Compound; Space group; Case; Method; Remark; Result
rhombohedral Fe₃VO₇; R3m; -; r2SCAN+U; -; "largest local moment 3.85 μB; saturation magnetisation μ_0M_s 0.00 T; energy of the lowest non-ferromagnetic order relative to the ferromagnetic state -153 meV per magnetic atom"
EuNi3N3; Pmm2; -; r2SCAN meta-GGA; the magnetic order is undecided; magnetic moment per atom 0.64 μ_B/atom
orthorhombic Mn₄RuOsZn₂C; Pmmm; -; r2SCAN meta-GGA; -; magnetic moment per atom 1.49 μ_B/atom
KNaMoO4; Pnma; (001) surface; r2SCAN meta-GGA; -; ionisation energy 6.10 eV
triclinic Na₁₅Sn₄ReO₁₈F₂; P1̄; -; HSE06 hybrid DFT; -; "calculated Eg (direct) 3.90 eV; calculated SOC-corrected band gap 3.76 eV"
α-elemental chromium; -; spin-restricted; r2SCAN+rVV10; -; formation energy from the elements 0.24 eV/atom
orthorhombic PtGeTe; Pca2₁; -; r2SCAN+rVV10; -; bulk modulus B0 125 GPa
hexagonal TiFeBe₄; P6₃mc; -; r2SCAN meta-GGA; -; "theoretical density 4.16 g/cm^3; ΔE vs. competing phases -53 meV atom⁻¹; cohesive energy 4.39 eV/atom"
CrVF7; Cm; -; r2SCAN+U+rVV10; -; V/N 11.9 Å3/atom
cubic V₆InSn (2 1 0); Pm3̄; -; DFT (PBEsol); -; surface energy γ 2.11 J m⁻²
cubic SnPo (2 1 0); Fm3̄m; -; r2SCAN+rVV10; -; surface energy γ 0.38 J m⁻²
cubic TiMn; Pm3̄m; -; r2SCAN meta-GGA; -; "theoretical density 6.15 g/cm^3; ΔE vs. competing phases -21 meV atom⁻¹; cohesive energy 4.08 eV/atom; DOS at the Fermi level 0.87 per eV per atom"
orthorhombic Hf₂GeN₄; Pnma; -; PET-OMat, harmonic, on a structure that the potential relaxed and DFT didn't; -; "lowest Γ-point optical phonon frequency from a machine-learned potential (negative if imaginary) 67 cm⁻¹; maximum phonon frequency at Γ from a machine-learned interatomic potential (no NAC) 785 cm⁻¹; lowest cell-doubling zone-boundary phonon frequency (MLIP, imaginary modes shown as negative) 41 cm⁻¹; most negative phonon frequency (MLIP, 0 if no imaginary modes) 0 cm⁻¹; highest phonon frequency from a machine-learned interatomic potential 786 cm⁻¹; ⟨ωph⟩ (ML potential) 381 cm⁻¹"
trirutile Ta₂VO₆; -; -; HSE06 hybrid DFT; -; "largest local moment 2.18 μB; saturation magnetisation μ_0M_s 0.00 T; energy of the lowest non-ferromagnetic order relative to the ferromagnetic state -7 meV per magnetic atom"
monoclinic Zn₂ZrGeN₄; Cc; -; r2SCAN meta-GGA; -; magnetic moment per atom 0.00 μ_B/atom
CoNi4PdB2; Pmn21; -; DFT (PBEsol); -; V/N 9.6 Å3/atom
orthorhombic ZnAl₂GeSe₆; Fdd2; -; r2SCAN+rVV10; -; V/N 24.6 Å3/atom
L10 MnRh; P4/mmm; -; DFT (PBEsol); -; magnetic moment per atom 0.00 μ_B/atom
tetragonal Mg₂MnAl₂; I4/mmm; -; r2SCAN meta-GGA; -; "modulus of rigidity (G) 36 GPa; tensile modulus 91 GPa"
orthorhombic BaY₂TiO₆; Pnma; -; r2SCAN+rVV10; -; formation energy from the elements -3.64 eV/atom
Cu2PtMoO6; C2; no spin; r2SCAN meta-GGA; -; formation energy from the elements -1.15 eV/atom
orthorhombic Ag₂CuF₆; Pnnn; -; r2SCAN meta-GGA; -; "theoretical density 5.10 g/cm^3; ΔE vs. competing phases 47 meV atom⁻¹; cohesive energy 3.12 eV/atom"
Al4Mo6O15; P1; -; r2SCAN+U; -; V/N 11.3 Å3/atom
tetragonal Fe₆H; P4̄m2; -; r2SCAN meta-GGA; -; "theoretical density 7.67 g/cm^3; ΔE vs. competing phases 18 meV atom⁻¹; cohesive energy 4.31 eV/atom; DOS at the Fermi level 0.51 per eV per atom"
orthorhombic BeWN₂ (0 1 0); Pnnm; -; r2SCAN meta-GGA; -; ionisation energy 3.17 eV
rhombohedral V₇O₁₂; R3c; -; r2SCAN+U; -; bulk modulus B0 171 GPa
TiAu2; I4/mmm; no spin; r2SCAN meta-GGA; -; "modulus of rigidity (G) 39.6 GPa; tensile modulus 110 GPa"
tetragonal NiTiTe₄; P4/nbm; -; r2SCAN+rVV10; the magnetic order is undecided; "largest local moment 0.10 μB; saturation magnetisation μ_0M_s 0.01 T; magnitude of the spin polarization at the Fermi level 40 %; energy of the lowest non-ferromagnetic order relative to the ferromagnetic state 0.0 meV per magnetic atom"
orthorhombic MgNi₂Fe₂Sn₂Se₇; Immm; -; r2SCAN+rVV10; -; magnetic moment per atom 0.09 μ_B/atom
tetragonal CaFeCuAs₂; I4̄m2; -; r2SCAN meta-GGA; -; magnetic moment per atom 0.00 μ_B/atom
tetragonal CoGa₃; P4₂/mnm; -; r2SCAN meta-GGA; -; "modulus of rigidity (G) 71 GPa; tensile modulus 176 GPa"
monoclinic Hf₂TeO₆; P2₁/c; -; r2SCAN+rVV10; -; V/N 12.5 Å3/atom